RhGe on AlGaSb2(001) was studied in r2SCAN with HSE06 band edges (remark: this method failed a lab check: a barrier's change between two contacts on one III–V crystal; this method failed a lab check: a barrier's change between two nitrides or other such compounds on Si or Ge), where its Ec − EF at the interface equals 0.46 eV and its EF − Ev at the interface equals 0.39 eV.
monoclinic LuNbO4(110) contacted by TaN(10-10) (P-62m) was studied in r2SCAN+rVV10 with HSE06 band edges (remark: this method failed a lab check: a barrier's change between two metals on one substrate), where its Ec − EF at the interface equals 1.53 eV and its EF − Ev at the interface equals 3.67 eV.
Within r2SCAN with HSE06 band edges, Au5Sn on 4H-SiC(0001) (remark: this method failed its lab check) is found to have an Ec − EF at the interface of 1.57 eV and an EF − Ev at the interface of 1.56 eV.
Within r2SCAN with HSE06 band edges, NbN on ZnO(000-1) (remark: this method failed its lab check) is found to have an Ec − EF at the interface of 0.21 eV and an EF − Ev at the interface of 2.29 eV.
Within r2SCAN+rVV10 with HSE06 band edges, trigonal Cs2PtC2(10-10) contacted by L12 ScRh3(110) (remark: this method failed a lab check: a barrier's change between two metals on one substrate) is found to have an Ec − EF at the interface of 0.38 eV and an EF − Ev at the interface of 1.14 eV.
Within r2SCAN with HSE06 band edges, LaPt2 on AlGaN2(000-1) (remark: this method failed its lab check) is found to have an Ec − EF at the interface of 2.68 eV and an EF − Ev at the interface of 1.50 eV.
WGe2 on ZnSe(001) was studied in r2SCAN with HSE06 band edges (remark: this method failed a lab check: a barrier's change between two contacts on one III–V crystal; this method failed a lab check: a barrier's change between two nitrides or other such compounds on Si or Ge), where its Ec − EF at the interface equals 1.19 eV and its EF − Ev at the interface equals 1.10 eV.
TaNi3 on AlGaN2(000-1) was studied in r2SCAN with HSE06 band edges (remark: this method failed its lab check), where its Ec − EF at the interface equals 2.17 eV and its EF − Ev at the interface equals 2.01 eV.
Within r2SCAN with HSE06 band edges, YAs on ZnO(10-10) (remark: this method failed its lab check) is found to have an Ec − EF at the interface of -0.18 eV and an EF − Ev at the interface of 2.68 eV.
Within r2SCAN+rVV10 with HSE06 band edges, Ru(0001) on BN(0001) (layered boron nitride structure) is found to have an Ec − EF at the interface of 2.57 eV.
the interface between Ir(001) and Ti-terminated PbTiO3(100) (tetragonal perovskite structure) was studied in r2SCAN+rVV10 with HSE06 band edges, where its Ec − EF at the interface equals 1.00 eV.
Within r2SCAN with HSE06 band edges, IrSn on diamond(110) (remark: this method failed its lab check) is found to have an Ec − EF at the interface of 4.72 eV and an EF − Ev at the interface of 0.58 eV.
Within r2SCAN+rVV10 with HSE06 band edges, cubic GeTe(100) contacted by B2 ErMg(100) (remark: this method failed a lab check: a barrier's change between two metals on one substrate; 4f levels left out) is found to have an Ec − EF at the interface of 0.38 eV and an EF − Ev at the interface of -0.09 eV.
Within r2SCAN+rVV10 with HSE06 band edges, P63/mmc Ti3Al(0001) on P63mc GaN(11-20) (remark: this method failed a lab check: a barrier's change between two metals on one substrate) is found to have an Ec − EF at the interface of 0.76 eV and an EF − Ev at the interface of 2.44 eV.
Within r2SCAN with hybrid band edges, the amorphous Sc0.7Nb0.3O1.8/Si interface (remark: a learned potential made the glass; this method failed its lab check) is found to have a CBO (Sc0.7Nb0.3O1.8 relative to Si) of 0.519 eV and a VBO (Si relative to Sc0.7Nb0.3O1.8) of 3.813 eV.
Within r2SCAN+rVV10 with HSE06 band edges, cubic CeO2(110) contacted by cubic SrPd2(110) (remark: this method failed a lab check: a barrier's change between two metals on one substrate) is found to have an Ec − EF at the interface of 0.74 eV and an EF − Ev at the interface of 2.74 eV.